Calculated properties

gas-phase dissociative electron attachment e⁻ + PO(OMe)2 → P(OMe)2⁻ + O | B2GP-PLYP-D3(BJ)//ωB97X-D3(BJ) (remark: not checked against measurements) | 0 K thermochemical limit for the reaction: 4.86 eV
gas-phase dissociative ionization e⁻ + SnH2(NMe2) → SnH2⁺ (as loosely held pieces) + NMe2 + 2 e⁻ | PBE0-D3(BJ)//ωB97X-D3(BJ) (remark: not checked against measurements) | 0 K thermochemical limit for the reaction: 9.35 eV